Simulation summary

Meep, on r2SCAN gives Pd4Ag3 in Immm an ER of the wire-grid polarizer (WGP) at 365 nm of 22.4 dB and a transmittance of the wire-grid polariser at a wavelength of 365 nm of 65 %.
DFT-HSE06 gives NdAlO3 in R-3c (remark: 4f levels left out) a calculated direct gap Eg^dir of 5.80 eV and a calculated electronic band gap Eg with SOC included of 5.72 eV.
Boltzmann equation in r2SCAN+U predicts that triclinic CaCrO₈P₂Sr in P-1 (remark: without scattering by spins) has a lattice thermal conductivity anisotropy κ_max/κ_min at 300 K (r2SCAN+U, BTE) of 1.50, a lowest directional κL at 300 K (r2SCAN+U, phonon BTE) of 1.62 W/(m·K) and an isotropically averaged lattice contribution to the thermal conductivity at 300 K (DFT+U, r2SCAN functional) of 2.04 W/(m·K).
DFT-r2SCAN predicts that rhombohedral SSc₄Se₃ in R-3m has a bulk modulus of 91 GPa.
DFT-HSE06 gives orthorhombic AgCa₂CoN₂ in Pmmm a calculated direct gap Eg^dir of 1.05 eV.
r2SCAN+rVV10 gives rhombohedral SbSiTe₃ in R-3 (remark: without LO-TO splitting) a highest optical phonon frequency at Γ of 497 cm^-1.
Boltzmann equation in the hybrid HSE06 gives Mg3TeO6 in R-3 a relative coherence contribution to the lattice thermal conductivity at 300 K (BTE, HSE06) of 8.33 %, a ratio of maximum to minimum directional lattice thermal conductivity at 300 K from the Boltzmann transport equation with HSE06 of 1.01, a lowest principal lattice thermal conductivity (LTC) at 300 K from an HSE06 phonon BTE calculation of 7.44 W/(m·K), a mean phonon Γ/ω (HSE06, 300 K) of 1.8 % and an orientation-averaged phonon thermal conductivity at 300 K calculated with the HSE06 hybrid functional of 7.46 W/(m·K).
DFT-r2SCAN predicts that monoclinic Hf₄S in P2/c has a ρλ figure of merit of 25.0 10⁻¹⁶ Ω m², a (ρλ)_min (best transport axis) of 19.5 10⁻¹⁶ Ω m², a resistivity scaling figure of merit ρ0 × λ (worst axis) of 29.4 10⁻¹⁶ Ω m² and a transport spin polarization (negative if minority spins dominate) of 0.00 %.